DFT results

Hf2 Se6 Ti1 in P3̄1m, no. 162 by HSE06+D3 → lattice parameter a 6.359 Å, cell parameter along the c axis 6.279 Å, mass per unit volume 6.637 g/cm³, average distance from each atom to its closest neighbor 2.585 Å, average layer spacing d_avg 6.279 Å
lautite (CuAsS) in Pnma, no. 62, (110) face, 3.6 Å film by DFT-r2SCAN → DOS within ~0.2 eV of EF 0.458 states/eV per atom
Al1 In1 S3 in Cmc2₁, no. 36, two-dimensional crystal, 2 layers by DFT (LDA) → electron affinity 4.93 eV
Cu2 Si1 Te3 in Cm, no. 8, neutral antisite copper on the silicon sublattice, 30-atom cell by AM05 → DOS within ~0.4 eV of EF 0.338 states/eV per atom
Mo3B2 in P4/mbm, Pt substituting for Mo (12-fold site), 1 in 18 by PBEsol+SOC → DOS within ~0.4 eV of EF 0.509 states/eV per atom
Ba4 Cd4 Pd5 Rh3 in Cm, no. 8 by DFT-r2SCAN → average volume per atom 25.5 Å³ per atom
Hf1 Nb6 Ti1 in Cmmm, no. 65, tantalum replacing niobium (next to 2 Hf, 10 Nb and 2 Ti), 1 in 24 by PET-OMat-S (machine-learned potential) → ΔE_sub 0.02 eV
Cr1 Ni3 Te4 in P4̄3m, no. 215, neutral boron interstitial, 32-atom cell, from the pure elements by DFT-r2SCAN (remark: doubtful: it includes the strain energy of another functional's geometry) → defect formation enthalpy ΔHf 1.27 eV
Ge2 Ni1 Sr1(112̄0) surface in R3̄m, no. 166, 6.0 Å film by DFT-PBEsol (remark: doubtful) → DOS within ~0.2 eV of EF 0.598 states/eV per atom
Cl6 Rb2 Ta1 in Fm3̄m, no. 225 by DFT-r2SCAN → DOS within ~0.2 eV of EF 1.083 states/eV per atom
Ni9 Ti1 Y1 Zr1 in R3m, no. 160 by DFT (LDA) → theoretical electronic band gap 0.00 eV
Cl2 Hg5 O4 in Ibam, no. 72, neutral mercury vacancy (site 1 of 3), 44-atom cell, from the pure elements by DFT-HSE06 (remark: doubtful: it includes the strain energy of another functional's geometry) → defect formation enthalpy ΔHf 4.46 eV
Pd8 Sn1 in I4/mmm, no. 139 by DFT-r2SCAN → E_f -0.25 eV/atom
thoreaulite (Ta₂SnO₆), iron replacing tantalum, 1 in 8 by optB88-vdW+U → total spin moment ms of the cell 3 μB, maximum site-projected spin moment 2.695 μB
Bi2 La7 N2 Sb1 in I4/mmm, no. 139, neutral lanthanum vacancy (site 1 of 3), 24-atom cell by DFT-PBEsol → DOS within ~0.4 eV of EF 0.758 states/eV per atom
Ga1 Ru4 Sc5(101) surface in P4/mmm, no. 123, 9.4 Å film by DFT-r2SCAN → average distance from each atom to its closest neighbor 2.632 Å, extent of the slab's atomic coordinates along the surface normal 8.640 Å, shortest interatomic distance d_min 2.515 Å
Hf2 Mo1 Si2 Ta1(110) surface in Pmc2₁, no. 26, 9.7 Å film by HISS → WF 3.13 eV
Nb1 Ni7 in P6̄m2, no. 187, copper replacing nickel (site 3 of 3), 1 in 21 by DFT-r2SCAN → lattice parameter a 5.049 Å, cell parameter along the c axis 4.094 Å, doped-site bond distance d_avg, averaged over the 12 nearest neighbours 2.533 Å, ΔV/V (per-atom volumes) 0.423 %
Al2 Cu2 Se1 Te3 in Cm, no. 8 by MACE-MPA-0 (machine-learned potential) → isotropic shear modulus μ (Hill approximation) 20.96 GPa, VRH-averaged elastic modulus E 54.98 GPa, highest Γ-point phonon frequency of the simulation cell 340.7 cm-1, ν (Hill average) 0.311, polycrystalline longitudinal sound velocity 3.920 km/s, transverse sound velocity vt of the polycrystalline aggregate 2.051 km/s
Ga1 In1 N4 Sc2 in R3m, no. 160, neutral gallium vacancy, 32-atom cell by DFT-r2SCAN → average outward relaxation of the first-neighbor shell around the defect 0.129 Å, largest host-atom relaxation distance 0.164 Å
Cr1 Nb1 O6 Sr2 in C2/m, no. 12, neutral native oxygen interstitial, 30-atom cell by PBEsol+DMFT (remark: not the ground state) → highest long-lived on-site d-electron moment in the paramagnetic (PM) phase 2.881 μB, max. d-shell μ_inst 3.042 μB
MoReS3Te in Pm, sheet, 2 layers by HSE06+D3(BJ) (remark: doubtful) → WF 3.82 eV
In1 Mg1 Ni2, thin (101̄0)-oriented layer, about 11 Å thick (on the ordered crystal's own axes), with Ga for the outermost In by DFT-PBEsol → average distance from each atom to its closest neighbor 2.448 Å, out-of-plane distance between the outermost atoms 9.425 Å, distance from a substituent to the closest unsubstituted atom of the slab 2.409 Å
indium monotelluride in C2/m, no. 12, neutral indium vacancy (site 1 of 3), 36-atom cell by optB88-vdW (remark: doubtful) → total spin moment ms of the cell 0.006 μB, maximum site-projected spin moment 0.001 μB